Formula	Symmetry	Case	Functional	Result
PtZnSeTe	#123	ε = +2.4% along [110], all other strain components zero	GGA-PBEsol	calculated VBM–CBM gap 0.0 eV
hcp Ru	-	-	r²SCAN	electronic density of states near the Fermi level (within about 0.2 eV) 0.786 states/eV per atom; mean magnitude of the group velocity on the Fermi surface 6.678 10⁵ m/s
Ga<sub>2</sub>AlAs<sub>3</sub>	#8	-	GFN1-xTB (tight binding)	G<sub>Hill</sub> 28.71 GPa; isotropic Young's modulus in the Voigt–Reuss–Hill (VRH) scheme 74.13 GPa
ScAl<sub>2</sub>N<sub>3</sub>	#156	-	PBEsol0	calculated VBM–CBM gap 4.8 eV